Simulation summary

With HSE, we obtain for a (101)-oriented VW surface [#129] (8.2 Å thin film) a calculated bandgap of 0.00 eV.